Calculated properties

gaseous ZrCl3(SMe) was studied in PBE0-D3(BJ), where its shortest Zr-Cl distance, centre to ligand equals 2.319 Å, its longest Zr–Cl distance from central atom to ligand equals 2.336 Å, its Zr-L bond length (L bound through S) equals 2.380 Å, its q_IAO of the central Zr equals 1.19 e and its q_Bader(Zr), central atom equals 2.29 e.

Within ωB97X-D3(BJ), gaseous ZrCl3(OSiMe3)⁺ (doublet, cation of: trichloro(trimethylsiloxo)zirconium) is found to have a shortest central atom–ligand distance d(Zr–Cl) of 2.301 Å, a longest Zr–Cl distance from the central atom to a ligand of 2.320 Å, a Zr–O interatomic distance of 1.970 Å, a Cl-Zr-Cl bond angle (min.) of 112 degrees, a largest ∠Cl–Zr–Cl of 114 degrees and a smallest chlorine–zirconium–oxygen angle of 101 degrees.